Task: estimate the r²SCAN+rVV10 result for ZnIn2SnP4 (I-42m, tetragonal).
Answer: net magnetic moment μ 0.00 μB/atom